- Ag$_{5}$Bi$_{2}$Cu (Pmm2, no. 25), at the lattice parameters of Ag$_{5}$CuSn$_{2}$: PW91 theoretical electronic band gap 0.00 eV